Simulation summary

With harmonic transition-state theory on rev-vdW-DF2, we obtain for the reaction Al(hfac)I2* → AlI2* + hfac* on Al-terminated θ-CuAl2(001) (hfac: hexafluoroacetylacetonate) (remark: this method missed its lab check on barriers) a log10 of the reaction probability per incident gas molecule at 300 °C of 0.0.
With harmonic transition-state theory on optB88-vdW//rev-vdW-DF2, we obtain for the bond-breaking step N2H4* → NH2NH* + hydrogen adatom on rhodium (111) with a preadsorbed CH2CHCH2 density of 3.0 nm⁻² (1.01 nm² cell) (remark: the same calculation in rev-vdW-DF2 missed its lab check on clean surfaces' barriers; any barrier to entering the layer is left out) a decadic logarithm of the reactive sticking coefficient at 300 °C in the absence of blocking by the layer of -0.6.
With harmonic transition-state theory on r2SCAN+rVV10//rev-vdW-DF2, we obtain for the splitting of surface-bound N2H4 into surface-bound NH2NH and one hydrogen adatom on iridium (111) precovered with methylcyclopentadienyl at an areal density of 1.2 nm⁻² (1.61 nm² cell) (remark: the same calculation in rev-vdW-DF2 missed its lab check on clean surfaces' barriers; any barrier to entering the layer is left out) a decadic logarithm of the reactive sticking coefficient at 300 °C in the absence of blocking by the layer of 0.0.
Calculations on the reaction BH3* → BH2* + H* on Mo(110) precovered with 6.2 Br per nm² (1.12 nm² cell) with harmonic transition-state theory on optB88-vdW//rev-vdW-DF2 (remark: the same calculation in rev-vdW-DF2 missed its lab check on clean surfaces' barriers; any barrier to entering the layer is left out) yield a decadic logarithm of the reactive sticking coefficient at 300 °C in the absence of blocking by the layer of 0.0.
With harmonic transition-state theory on RPBE//rev-vdW-DF2, we obtain for the dissociation of adsorbed SiI3CH3 to adsorbed CH3 and SiI3 on Si-terminated TiSi(210) (lattice constants b < c < a) (remark: only an estimate, as no saddle converged; further bonds break past the saddle) a log10 of the reaction probability per incident gas molecule at 300 °C of -14.4.
Calculations on the reaction AlH(CH3)Cl* → AlHCl* + CH3* on Al/Ir-terminated IrAl(110) with harmonic transition-state theory on optB88-vdW//rev-vdW-DF2 (remark: the same calculation in rev-vdW-DF2 missed its lab check on barriers) yield a log10 of the reaction probability per incident gas molecule at 300 °C of 0.0.
Calculations on the reaction O2* → 2 O* on Ru(0001) precovered with 2.0 tmm per nm² (1.02 nm² cell, tmm: trimethylenemethane) with harmonic transition-state theory on r2SCAN+rVV10//rev-vdW-DF2 (remark: the same calculation in rev-vdW-DF2 missed its lab check on clean surfaces' barriers; any barrier to entering the layer is left out; no saddle, as the path falls straight to the products) yield a decadic logarithm of the reactive sticking coefficient at 300 °C in the absence of blocking by the layer of 0.0.
With harmonic transition-state theory on rev-vdW-DF2, we obtain for AlFI2* → AlI2* + F* on Al/Co-terminated CoAl(110) (remark: this method missed its lab check on barriers; the barrier may be too low, as DFT didn't follow the whole path) a log10 of the reaction probability per incident gas molecule at 300 °C of 0.0.
Calculations on cyclo[CH(SiI3)CHCHCHCH]* → cyclo[CH(SiI2)CHCHCHCH]* + I* on the Si-terminated (10-12) surface of NbSi2 with harmonic transition-state theory on RPBE//rev-vdW-DF2 (remark: the surface itself rearranges; the barrier may be too low, as DFT didn't follow the whole path) yield a log10 of the reaction probability per incident gas molecule at 300 °C of -15.6.
Calculations on the reaction Mo(N(CH3)2)4* → Mo(N(CH3)2)3* + N(CH3)2* on Si-terminated tetragonal MoSi2(112) precovered with 3.6 N(CH3)2 per nm² (1.65 nm² cell) with harmonic transition-state theory on RPBE//rev-vdW-DF2 (remark: DFT didn't follow the whole path; may be too fast, as any rise to the separated fragments isn't counted) yield a decadic logarithm of the reactive sticking coefficient at 300 °C in the absence of blocking by the layer of -77.0.
With harmonic transition-state theory on optB88-vdW//rev-vdW-DF2, we obtain for the reaction AlH3(N(CH3)3)* → AlH2(N(CH3)3)* + H* on Al/Sc-terminated Al3Sc(111) precovered with 10.3 Sc per nm² (1.16 nm² cell) (remark: the same calculation in rev-vdW-DF2 missed its lab check on clean surfaces' barriers; the saddle has no imaginary mode on a rigid slab; may be too fast, as any rise to the separated fragments isn't counted) a log10 of the reaction probability per incident gas molecule at 300 °C of 0.0.
Calculations on the surface reaction SiI2* → SiI* + I* on the Ni-terminated δ-Ni2Si(100) surface (axes b < a < c) with harmonic transition-state theory on optB88-vdW//rev-vdW-DF2 (remark: the same calculation in rev-vdW-DF2 missed its lab check on barriers; the saddle has no imaginary mode on a rigid slab) yield a log10 of the reaction probability per incident gas molecule at 300 °C of 0.0.
Calculations on the splitting of surface-bound SiHCl3 into surface-bound SiCl3 and H on the Co/Si-terminated (100) face of CoSi already carrying 7.7 adsorbed oxygen atoms per square nanometer (1.17 nm² cell) with harmonic transition-state theory on rev-vdW-DF2 (remark: this method missed its lab check on clean surfaces' barriers; the layer has a lower arrangement that the search missed; the surface itself rearranges; counts from the reactant's rearranged layer; the barrier may be too low, as DFT didn't follow the whole path) yield a decadic logarithm of the reactive sticking coefficient at 300 °C in the absence of blocking by the layer of 0.0.
Calculations on the reaction H2O* → OH* + H* on Si-terminated CoSi2(111) precovered with 10.8 O per nm² (1.12 nm² cell) with harmonic transition-state theory on optB88-vdW//rev-vdW-DF2 (remark: the same calculation in rev-vdW-DF2 missed its lab check on clean surfaces' barriers; the layer has a lower arrangement that the search missed; the barrier may be too high, as the path starts above the reactants' lowest state; the surface itself rearranges; counts from the reactant's rearranged layer; the top may be too high, as its layer is in a higher form than the reactant's; may include a further rebuilding of the surface; may be too fast, as any rise to the separated fragments isn't counted) yield a decadic logarithm of the reactive sticking coefficient at 300 °C in the absence of blocking by the layer of -10.5.
With harmonic transition-state theory on RPBE//rev-vdW-DF2, we obtain for the reaction Al(CH3)3* → Al(CH3)2* + CH3* on Al/Ni-terminated NiAl(110) precovered with 1.2 acac per nm² (1.64 nm² cell, acac: acetylacetonate) (remark: may be too fast, as any rise to the separated fragments isn't counted) a decadic logarithm of the reactive sticking coefficient at 300 °C in the absence of blocking by the layer of -7.9.